Calculated properties

Compound; Space group; System; Functional; Remark; Surface energy [J m-2]
intermetallic NiZn₂Al₆(101̄0) slab; P6̄2m, No. 189; 17.9 Å thick; MACE-MPA-0 (machine-learned potential); -; 0.8
zirconium nickel sulfide (Zr₄NiS₈); C2/m, No. 12; (100) face, 8.4 Å thick; PBEsol; -; 1.5
intermetallic Ta₃W₂Ru(101) slab; P4/mmm, No. 123; 12.1 Å thick; r2SCAN; -; 3.4
Hf2RuRh; P4/mmm; (110) surface, 6.8 Å film; r2SCAN; -; 2.0
Ir3Ge; I4/mcm; (101) surface, 8.8 Å film; r2SCAN+SOC; doubtful: it includes the strain energy of another functional's geometry; 2.0
intermetallic Pt₃Ni₅(112̄0) slab; R3m, No. 160; 5.3 Å thick; MEAM (force field); -; 2.0
intermetallic Mn₆FeCo₅(001) slab; Immm, No. 71; 11.9 Å thick; PET-OMat-S (machine-learned potential); -; 2.4
RuSeTe(001) slab; P2₁/c, No. 14; 12.3 Å thick; optB86b-vdW; doubtful: it includes the strain energy of another functional's geometry; 1.0
barium manganese carbide (BaMn₂C₂); I4/mmm, No. 139; (100) face, 8.9 Å thick; optPBE-vdW; doubtful: it includes the strain energy of another functional's geometry; 1.7
CuGaOS; P21/c; (001) surface, 5.9 Å film; LDA; doubtful: it includes the strain energy of another functional's geometry; 0.8
intermetallic ZrV₂Ru₃(110) slab; P4/mmm, No. 123; 8.4 Å thick; PBEsol; -; 2.7
calcium platinum aluminum silicide (CaPt₂AlSi); P4/nmm, No. 129; (100) face, 8.3 Å thick; r2SCAN; -; 1.2
Rb2KCoH6; Fm-3m; (110) surface, 5.9 Å film; r2SCAN; -; 0.4
intermetallic AgInBi(001) slab; Immm, No. 71; 11.7 Å thick; HSE06; doubtful: it includes the strain energy of another functional's geometry; 0.6
Zr3C2O; C2/m; (010) surface, 14.7 Å film; SevenNet-0 (machine-learned potential); -; 1.8
intermetallic CaLaPdAu(110) slab; F4̄3m, No. 216; 12.7 Å thick; HSEsol+SOC; doubtful: it includes the strain energy of another functional's geometry; 0.8
thortveitite-type manganese pyroarsenate(110) slab; -; 15.7 Å thick; r2SCAN+rVV10; not the ground state; 0.7
intermetallic VMnAl₂(110) slab; F4̄3m, No. 216; 16.6 Å thick; r2SCAN+rVV10; doubtful; 1.2
intermetallic RuSn(110) slab; Pm3̄m, No. 221; 9.0 Å thick; vdW-DF3-opt1; doubtful: it includes the strain energy of another functional's geometry; 1.3
Ti3Ni; Cmcm; (001) surface, 6.1 Å film; HSE12s; doubtful: it includes the strain energy of another functional's geometry; 2.3
Ba₂Ag₂AsSb(112̄0) slab; P6̄m2, No. 187; 4.7 Å thick; HSE06; doubtful: it includes the strain energy of another functional's geometry; 0.6
Ca2ZnN2; I4/mmm; (100) surface, 5.3 Å film; SevenNet-l3i5 (machine-learned potential); -; 1.1
InGaTe3; P21/c; (010) surface, 8.1 Å film; MS1; doubtful: it includes the strain energy of another functional's geometry; 0.1
intermetallic V₅Cr₄(110) slab; I4/mmm, No. 139; 6.1 Å thick; HSEsol; doubtful: it includes the strain energy of another functional's geometry; 3.4